Simulation summary

* lead iron tantalate (Pb2FeTaO6) (Pmm2, No. 25): HSE12s (remark: not the ground state) computed energy band gap 2.94 eV
* SrPb4Se4S (Immm, No. 71), (100) plane strained biaxially by -3%, remaining dimensions unchanged: HSE06 computed energy band gap 1.10 eV
* CaMgPd2Si2 (P-3m1, No. 164): PET-OMAD-S (machine-learned potential) Voigt–Reuss–Hill shear modulus 46.85 GPa, aggregate Young's modulus Y (VRH) 119.0 GPa, stiffness matrix element C11 195.5 GPa, stiffness matrix element C12 73.11 GPa, stiffness matrix element C13 39.68 GPa, stiffness matrix element C33 117.6 GPa
* Ca6IrO (P-31m, No. 162): r²SCAN D_calc 2.913 g/cm^3, nearest-neighbor distance averaged over all atoms 2.528 Å, length of lattice vector a 6.631 Å, lattice parameter c 6.718 Å, average Ca-site bond length (2 nearest neighbors) 2.606 Å
* Sb2Ga3As5 (Imm2, No. 44): evGW0@r2SCAN (remark: doubtful: differences from other cells or methods may come from unequal k-meshes, smearings or other settings) computed lowest direct bandgap 1.669 eV
* Pb2CuWO6 (C2/m, No. 12): HSE06 largest single-site spin moment (m_max) 0.765 μ_B
* C6H12As2O8 (P-1, No. 2): r2SCAN+D3(BJ) (remark: doubtful) electron effective mass 1.62 m0
* Fe6CoPt2Ni (P4mm): SevenNet-l3i5 (machine-learned potential) incompressibility 172 GPa